We ran r2SCAN+rVV10 on a substrate-free Hf0.5Zr0.5O2 film 12 cation layers thick, cut parallel to the (010) plane of the monoclinic P21/c crystal (Hf and Zr in alternate planes, bare) (remark: not checked against measurements) and found that its mean bond length in cation layer 7 (counted from the face with the higher vacuum level) is 2.134 Å, its mean bond length in cation layer 8 (counted from the face with the higher vacuum level) is 2.134 Å, its mean bond length in cation layer 9 (counted from the face with the higher vacuum level) is 2.134 Å, its mean bond length in cation layer 10 (counted from the face with the higher vacuum level) is 2.131 Å, its mean bond length in cation layer 11 (counted from the face with the higher vacuum level) is 2.137 Å and its mean bond length in cation layer 12 (counted from the face with the higher vacuum level) is 2.086 Å.